Simulation summary

Formula & Symmetry & System & Theory & Volume [A^3/atom] \\
\hline
RbTaF3 & Pm-3m & -0.75% biaxial strain in the (001) plane & r2SCAN+SOC & 16 \\